First-principles data

## Ba2 O6 Rh1 Ti1 [Fm3̄m]
DFT (r2SCAN) results
electric field gradient Vzz at Ba: 0.00 ×10²¹ V/m²
electric field gradient Vzz at Rh: 0.00 ×10²¹ V/m²
electric field gradient Vzz at Ti: 0.00 ×10²¹ V/m²
electric field gradient Vzz at O: 9.35 ×10²¹ V/m²
EFG asymmetry parameter η at the O site: 0.00
magnitude of CQ(O): 5.79 MHz

## O6 Pb1 Pu1 Sr2 [P2₁/c]
DFT (r2SCAN) results
mh* (∥ b): 6.5 m_e
hole effective mass at 20° from the a* axis: 12 m_e

## Br2 I1 La2 [C2/m]
r²SCAN+rVV10 results
n(Br 4p) per atom summed over filled states: 5.1
centroid of the occupied Br 4p PDOS (EF = 0): -6.00 eV

## Mn2 P1 Pd8 [Immm]
DFT (r2SCAN) results
average Bader charge of Mn: 0.95 e
average Bader charge of Pd: -0.26 e
average Bader charge of P: 0.18 e

## Br6 K1 Na1 Tc1 [P3̄1c]
r²SCAN+rVV10 results
me*: 12.00 m_e

## Cl6 H4 N1 Sb1 [C2/c]
hybrid DFT (HSE06) results
calculated E_gap: 3.41 eV

## Fe5 Mn1 O24 P6 [P1]
r²SCAN+U results
convex hull distance ΔE_hull: 49 meV/atom
mass density: 3.51 g/cm^3

## Au4 Ba2 In1 Si3 [P4̄m2]
DFT (r2SCAN) results
free-carrier plasma frequency: 4.93 eV
√⟨v_F²⟩: 7.03 ×10⁵ m/s
ρ·λ: 14.6 ×10⁻¹⁶ Ω m²
smallest principal plasma frequency: 4.28 eV
ωp,max: 5.22 eV
product of resistivity and electron mean free path along the most favourable axis: 12.8 ×10⁻¹⁶ Ω m²

## Ba2MgBi2 [Cmc21]
r²SCAN shifted to the HSE06 gap with spin–orbit coupling results
refractive index n (λ → ∞): 3.38
high-frequency dielectric constant: 11.4
refractive index at 589 nm: 3.80
long-wavelength Δn: 0.040
birefringence (λ = 589 nm): 0.204
direct absorption onset at α = 1 μm⁻¹: 0.70 eV

## copper cobaltite [I4₁/amd]
r²SCAN+U results
magnetic moment on the copper atom: 0.63 μ_B
magnetic moment on the cobalt atom: 0.03 μ_B
magnetic moment on the oxygen atom: 0.07 μ_B

## Mo1 Sn1 V4 [P4/mmm]
DFT (r2SCAN) results
average Bader charge of V: 0.35 e
average Bader charge of Mo: -0.65 e
average Bader charge of Sn: -0.75 e

## As1 Fe1 P1 [Pmn2₁]
DFT (r2SCAN) results
enthalpy of formation: -0.27 eV/atom

## La1 Sc8 [I4/mmm]
DFT (r2SCAN) results
average Bader charge of La: -0.09 e
average Bader charge of Sc: 0.03 e

## Ag1 Au2 La2 [P4/mbm]
DFT (r2SCAN) results
n(Au 5d) per atom summed over filled states: 9.5
centroid of the occupied Au 5d PDOS (EF = 0): -5.18 eV

## Ag1 Eu1 Gd1 Te3 [P2₁/m]
r²SCAN+rVV10 results
volume per atom: 30.8 A^3/atom

## Au1 Pt5 Si1 [P4/mmm]
DFT (r2SCAN) results
absorption cross section per unit volume of a small sphere in water from 400 to 700 nm: 18 μm²/μm³
absorption cross section per unit volume of a small sphere in water from 700 to 1350 nm: 4.5 μm²/μm³